First-principles data

ωB97M-V//ωB97X-D3(BJ) predicts that the addition WOCl<sub>4</sub>(g) + H<sub>2</sub>(g) → WH(OH)Cl<sub>4</sub>(g) has a transmission coefficient κ (Eckart tunneling, highest TS, 100 °C) of 16, a transmission coefficient κ (Eckart tunneling, highest TS, 200 °C) of 4, a transmission coefficient κ (Eckart tunneling, highest TS, 300 °C) of 2.4 and a transmission coefficient κ (Eckart tunneling, highest TS, 400 °C) of 1.8.
r2SCAN+rVV10 gives the etch step (*O)2(*SiH)SiH + H(g) → (*O)2SiH2 + *SiH• (H• breaking the Si-Si dimer bond; O inserted in two of its back bonds) on dimer-reconstructed Si(100)-(2×1) surface with each dimer atom capped by one H (1.18 nm² supercell) a Si-H distance of the newly formed bond in the product of 1.48 Å.
transition-state theory on ωB97M-V//r2SCAN+rVV10 gives the reaction [C4H9O3P]H* + Hf(OtBu)4 → [C4H9O3P]Hf(OtBu)3* + tBuOH (Hf(OtBu)4 = tetrakis(tert-butoxo)hafnium) at a full inhibitor layer of butylphosphonic acid (bound by BuPO3H2 + OH* → PC4H10O3* + H2O; 3.4 per nm²) on a-SiO<sub>2</sub> with a surface OH coverage of 4.1 per nm² (A = 1.45 nm², P = 10 Pa) (remark: not checked against measurements; crowded by its periodic images; from a constrained structure, not a true saddle; one patch of a glass that a learned potential made; the slab has a lower form; the top may be a constrained point on the way into the layer; with estimated vibrations) an Arrhenius activation energy of the surface reaction starting from the adsorbed state at 250 °C of 0.14 eV and a common logarithm of the forward reaction rate coefficient (per second, from the adsorbed state) at 250 °C of 7.4.
ωB97M-V/SMD//B3LYP-D4 with no outer waters predicts that the aqueous equilibrium [Fe(NH3)3(H2O)3]²⁺ + NH3 ⇌ [Fe(NH3)4(H2O)2]²⁺ + H2O (remark: this method missed its lab check; the method's mean absolute error on like measurements is 8.1 log units; a species may have a lower form) has a log₁₀ K<sub>bind</sub> (25 °C) of 2.9 and a ΔG° of reaction at 25 °C of -16.8 kJ/mol.
PBEsol (partly with r2SCAN force constants) + T-matrix and Boltzmann transport gives Se on Ge's site in zinc-blende GeSi [F-43m] (ordered model, charge +2, no free-carrier scattering, 1e20 defects/cm³) (remark: the same calculation in r2SCAN missed its lab check on dopants that give free carriers; from a small supercell, whose images affect the defect strongly; the real, disordered material conducts heat much less well) a κ<sub>lat</sub> at 300 K with the defects modeled as pure mass disorder of 108 W/mK and a lattice thermal conductivity at 300 K with defect scattering from force-constant changes only of 85.0 W/mK.
HSE gives the complex formed by N substituting for O and Cu substituting for Zn in wurtzite zinc oxide [P6<sub>3</sub>mc] (charge +2, spin 1, about Cs symmetry, nucleus: O with 1 Cu at 1.85 Å and 3 Zn at 1.96 to 2.00 Å, 2.99 Å from the atom with the most spin, mean of 2 alike) a net p-electron spin within the atom's projector augmented-wave sphere of 0.060 electrons.
HSE predicts that Al substituting for Hf in orthorhombic HfO<sub>2</sub> (hafnium oxide) [Pca2<sub>1</sub>] (remark: the host's gap may be too narrow; not checked against measurements) has a transition level ε(+1/-1) measured from the VBM of 1.29 eV and a transition level ε(+1/-1) measured down from the CBM of 4.79 eV.
HSE predicts that zinc atom replacing molybdenum in a free-standing 2H-MoSe<sub>2</sub> monolayer has a stable defect charge q (E<sub>F</sub> = midgap) of -1 e, a maximum stable charge state of 1 e and a lowest stable charge state of -1 e.
RPBE//r2SCAN+rVV10 predicts that the reaction Sn (second layer) + Si (top layer) → Sn (top layer) + Si (second layer) (direct exchange between the top two layers; the two bonded atoms swap places directly, with no adatom or vacancy to help) on hydrogen-covered silicon (001)-2×1 surface with its in-plane lattice parameter changed by +1.5% (2.44 nm² supercell) (remark: not checked against measurements) has an E<sub>a</sub> of 2.47 eV and a reverse activation energy of 2.42 eV.
BEEF-vdW on rescaled rev-vdW-DF2 geometries predicts that inward hopping of C at the Si termination of PtSi(011) (axes b < a < c, 1.3 C atoms/nm², from its most stable site on the surface to that up to 2.37 Å deep) (remark: not checked against measurements; the saddle leads to a state with a displaced host atom) has an overall energy barrier without zero-point correction of 1.31 eV.
GGA-PBEsol gives perovskite CaTiO3 with 1 La for Ca and 1 N for O in 8 formula units (lowest arrangement found, stress-free, space group P1, pseudocubic axes a ≤ b ≤ c) (remark: not checked against measurements; functionals disagree on how polar it is; includes local shifts around the defects) an average polar shift of Ti in the a direction of 0.016 Å, an average polar shift of Ti in the b direction of 0.039 Å and a mean Ti polar displacement ⟨u<sub>c</sub>⟩ of 0.015 Å.
vdW-DF2 predicts that hexafluoroacetylacetone (enol) adsorbed on bare RuO2(110) (coverage 0.85 per nm², reacted: split into C5HO2F6 (on Ru) and H (on O), 1 O-H bond opened) (remark: the same calculation in r2SCAN+rVV10 missed its lab check; other products may be lower) has an adsorption energy of the reacted state relative to the gas-phase molecule (negative if exothermic) of -2.41 eV.
RPBE on rescaled r2SCAN geometries predicts that B trapped at a vacancy of Ti in orthorhombic TiSi (titanium monosilicide) [Pnma] (B next to 3 Si and 6 Ti, host Si displaced off the lattice sites, including the vacancy's formation, B taken from α-rhombohedral B, removed Ti referred to the pure element) (remark: not checked against measurements) has a solution energy without ZPE correction of 3.31 eV.
ωB97M-V/C-PCM//B3LYP-D4 predicts that the Si-Ge hydrolysis step in acidic wet etching of SiGe (modeled by the SiH<sub>2</sub>(GeH<sub>3</sub>)-GeH<sub>3</sub> cluster) with aqueous H<sub>3</sub>O⁺ (adduct-free direct pathway, 1 M etchant, 3 added explicit waters) (remark: this method missed its lab check; probably too high, as the hydronium must stay beside the bond) has a Gibbs free energy of association of the separated reactants into the reactant complex at 25 °C of 55.6 kJ/mol, a ΔG(25 °C) for separated reactants → TS (Si–Ge cleavage with Si–O formation and 2 H transfers) of 187.7 kJ/mol and a Gibbs free energy of the product complex relative to the separated reactants at 25 °C of 9.1 kJ/mol.
RPBE//r2SCAN+rVV10 predicts that the etch step (*N)2SiF2 + FNO(g) → (*N)SiF3 + *N(NO) (FNO breaking the Si-N back bond; once the site has reacted with 1 HF; the site also has a dative bond to *NH2) on β-Si3N4(0001) with 6.0 NH2 and 6.0 NH per nm² (1.50 nm² cell) (remark: not checked against measurements; other bonds change too) has a best-site reaction energy, ΔE<sub>r</sub>, with the separated reactants as the zero of energy of 0.15 eV.
r2SCAN+rVV10//rev-vdW-DF2 predicts that surface decomposition of WOCl<sub>4</sub>* to WOCl<sub>3</sub>* + Cl* on the Si termination of tetragonal-phase WSi<sub>2</sub>(112) (remark: this method puts whole depositions too far uphill; the surface itself rearranges) has a surface reaction energy ΔE, each adsorbate in its own cell of -1.39 eV.